Computed values

When the gas-phase dissociative electron attachment e⁻ + Zn(EtCp)2 → Zn(EtCp) + EtCp⁻ is calculated with r²SCAN-D4//ωB97X-D3(BJ) (remark: not checked against measurements), the thermochemical threshold Eth(0 K) is 0.81 eV.
We ran ωB97M-V//ωB97X-D3(BJ) on dissociative electron capture by gaseous MnOF2 to give MnF2 + O⁻ (remark: not checked against measurements; the double hybrid and the other functionals disagree) and found that its thermochemical threshold Eth(0 K) is 0.98 eV.
When the gas-phase dissociative electron attachment e⁻ + HfCp2Me → HfCp2 + CH3⁻ is calculated with ωB97M-V//ωB97X-D3(BJ) (remark: not checked against measurements; a ground state's spin is unsure), the thermochemical threshold Eth(0 K) is 3.25 eV.
We ran PBE0-D3(BJ)//ωB97X-D3(BJ) on dissociative ionization of gaseous CoOBr into CoBr + O⁺ + 2 e⁻ by electron impact (remark: not checked against measurements) and found that its thermochemical threshold Eth(0 K) is 17.91 eV.
When dissociative electron capture by gaseous AlH2(PH3) to give AlH(PH3) + H⁻ is calculated with PBE0-D3(BJ)//ωB97X-D3(BJ) (remark: not checked against measurements), the thermochemical threshold Eth(0 K) is 1.84 eV.
When dissociative ionization of gaseous TeOF4 into TeF4 + O⁺ + 2 e⁻ by electron impact is calculated with CCSD(T)//ωB97X-D3(BJ) (remark: not checked against measurements), the thermochemical threshold Eth(0 K) is 15.46 eV.
We ran r²SCAN-D4//ωB97X-D3(BJ) on the gas-phase dissociative ionization e⁻ + HfCl2(OiPr) → HfCl2⁺ + OiPr + 2 e⁻ (remark: not checked against measurements) and found that its thermochemical threshold Eth(0 K) is 12.76 eV.
We ran ωB97M-V//ωB97X-D3(BJ) on dissociative electron capture by gaseous TeOBr2 to give TeBr2⁻ and atomic oxygen (remark: not checked against measurements) and found that its thermochemical threshold Eth(0 K) is 0.68 eV.
When the gas-phase dissociative ionization e⁻ + SnCl2(NEt2) → SnCl(NEt2)⁺ + Cl + 2 e⁻ is calculated with r²SCAN-D4//ωB97X-D3(BJ) (remark: not checked against measurements), the thermochemical threshold Eth(0 K) is 9.93 eV.
When the gas-phase dissociative ionization e⁻ + NEtMe → MeN=CH2⁺ + CH3 + 2 e⁻ (parent molecule: ethylmethylaminyl radical) is calculated with PBE0-D3(BJ)//ωB97X-D3(BJ) (remark: not checked against measurements), the thermochemical threshold Eth(0 K) is 10.00 eV.
We ran ωB97M-V//ωB97X-D3(BJ) on the gas-phase dissociative electron attachment e⁻ + Al(nPr)Cl → Al(nPr) + Cl⁻ (remark: not checked against measurements) and found that its thermochemical threshold Eth(0 K) is 0.02 eV.
When the gas-phase dissociative electron attachment e⁻ + PhOMe → C7H7O⁻ (SMILES [CH2]Oc1ccccc1) + H (parent molecule: anisole) is calculated with r²SCAN-D4//ωB97X-D3(BJ) (remark: not checked against measurements), the thermochemical threshold Eth(0 K) is 3.48 eV.